crystal, system, functional, remark, Bader charge of the reacting In atom at the transition state [e], Bader charge of the reacting Cl atom at the transition state [e], Bader charge of the reacting As atom at the transition state [e], Bader charge of the reacting H atom at the transition state [e]
otherwise clean InP(110), "reaction AsH3(g) + Cl* → AsH2* + HCl(g) (exchange with a surface group; the molecule's H atom bonds to the surface group's Cl atom, and the rest of the molecule stays on the surface) at a surface In atom, a neighbouring P bears H, 1.47 nm² cell", r²SCAN+rVV10, the saddle may be that of another motion, 0.96, -0.30, 0.17, 0.33